Within r2SCAN, Ga$_{3}$PSe$_{3}$ (space group Pmn2$_{1}$) (absolute temperature 300 K) is found to have a median velocity of phonons carrying heat along the best-conducting direction of 1.6 km s⁻¹ and a τ$_{median}$ of heat carriers along the axis of largest κ of 23 ps.
WMo$_{3}$Se$_{2}$S$_{6}$ (space group P$\bar{6}$m2) (absolute temperature 600 K) was studied in r2SCAN+rVV10, where its median velocity of phonons carrying heat along the best-conducting direction equals 2.7 km s⁻¹ and its τ$_{median}$ of heat carriers along the axis of largest κ equals 20 ps.
Within r2SCAN, YSc3S6 (space group P21/m) (at 300 K) is found to have a median velocity of phonons carrying heat along the best-conducting direction of 2.2 km s⁻¹ and a τ$_{median}$ of heat carriers along the axis of largest κ of 4.0 ps.
Within r2SCAN+U+rVV10, Co$_{3}$MnO$_{8}$ (space group R$\bar{3}$m) (absolute temperature 300 K) is found to have a median group velocity of heat-carrying phonons along the direction of lowest thermal conductivity of 1.4 km s⁻¹ and a median phonon scattering time for heat-carrying modes in the direction of poorest heat conduction of 28 ps.
Within r2SCAN+rVV10, Ba$_{2}$Ca$_{2}$BiPO (space group I4mm) (absolute temperature 300 K) is found to have a median velocity of phonons carrying heat along the best-conducting direction of 1.7 km s⁻¹ and a τ$_{median}$ of heat carriers along the axis of largest κ of 13 ps.
Within r2SCAN, Ho(SeO$_{3}$)Cl (space group Pnma) (absolute temperature 300 K) is found to have a median velocity of phonons carrying heat along the best-conducting direction of 2.1 km s⁻¹ and a τ$_{median}$ of heat carriers along the axis of largest κ of 6.1 ps.
Within r2SCAN+rVV10, NbS2Br2 (space group P-1) (at 300 K) is found to have a median group velocity of heat-carrying phonons along the direction of lowest thermal conductivity of 1.2 km s⁻¹ and a median phonon scattering time for heat-carrying modes in the direction of poorest heat conduction of 33 ps.
BiSb3Te6 (space group Cm) (at 300 K) was studied in r2SCAN+rVV10, where its median group velocity of heat-carrying phonons along the direction of lowest thermal conductivity equals 0.82 km s⁻¹ and its median phonon scattering time for heat-carrying modes in the direction of poorest heat conduction equals 33 ps.
Within r2SCAN+rVV10, GeSiSe$_{3}$ (space group P$\bar{3}$1m) (absolute temperature 300 K) is found to have a median group velocity of heat-carrying phonons along the direction of lowest thermal conductivity of 1.5 km s⁻¹ and a median phonon scattering time for heat-carrying modes in the direction of poorest heat conduction of 29 ps.
Ag$_{2}$O$_{3}$ (space group Fdd2) (absolute temperature 300 K) was studied in r2SCAN, where its median group velocity of heat-carrying phonons along the direction of lowest thermal conductivity equals 1.5 km s⁻¹ and its median phonon scattering time for heat-carrying modes in the direction of poorest heat conduction equals 33 ps.
Ca$_{2}$MnInO$_{5}$ (space group P2$_{1}$) (absolute temperature 300 K) was studied in r2SCAN+U, where its median group velocity of heat-carrying phonons along the direction of lowest thermal conductivity equals 1.9 km s⁻¹ and its median phonon scattering time for heat-carrying modes in the direction of poorest heat conduction equals 3.9 ps.
Within r2SCAN, NdZnAsO (space group P4/nmm) (absolute temperature 300 K) is found to have a median group velocity of heat-carrying phonons along the direction of lowest thermal conductivity of 1.9 km s⁻¹ and a median phonon scattering time for heat-carrying modes in the direction of poorest heat conduction of 41 ps.
Within r2SCAN, BaCuTe2O7 (space group Ama2) (at 600 K) is found to have a median velocity of phonons carrying heat along the best-conducting direction of 2.2 km s⁻¹ and a τ$_{median}$ of heat carriers along the axis of largest κ of 3.9 ps.
PdAs$_{2}$ (space group C2/c) (absolute temperature 300 K) was studied in r2SCAN, where its median group velocity of heat-carrying phonons along the direction of lowest thermal conductivity equals 1.5 km s⁻¹ and its median phonon scattering time for heat-carrying modes in the direction of poorest heat conduction equals 98 ps.
SrSc2O4 (space group Pnma) (at 300 K) was studied in r2SCAN, where its median group velocity of heat-carrying phonons along the direction of lowest thermal conductivity equals 3.3 km s⁻¹ and its median phonon scattering time for heat-carrying modes in the direction of poorest heat conduction equals 15 ps.
Within r2SCAN+rVV10, CsNdCdTe$_{3}$ (space group Cmcm) (absolute temperature 300 K) is found to have a median velocity of phonons carrying heat along the best-conducting direction of 1.2 km s⁻¹ and a τ$_{median}$ of heat carriers along the axis of largest κ of 12 ps.